1. Cr3 Si1 Sr1 (#166): r2SCAN meta-GGA crystallographic density Dx 4.50 g/cm³, energy above the convex hull of competing phases 152 meV/atom, cohesive energy 3.45 eV per atom, DOS(EF) 0.55 per eV per atom